Calculated properties

[r²SCAN] Ti2Nb2W2HgBi [Cmcm]: computed energy band gap = 0.00 eV